Simulation summary

| formula | case | theory | remark | stable charge state with the Fermi level at the VBM of monoclinic HfO2 [e] | defect charge state favoured when the Fermi level sits at the conduction-band minimum of m-HfO2 [e] |
|---|---|---|---|---|---|
| O vacancy with 2 Al substituting for 2 adjacent Hf near the monoclinic HfO2(001)/amorphous SiO2 interface | at a depth of 0.2 Å in monoclinic HfO2 from interface 1 | r2SCAN | one site in one model; shallow levels aren't counted; a nearby site is lower; a lower state of another sort isn't counted; includes a wider rearrangement of the stack | 1 | -2 |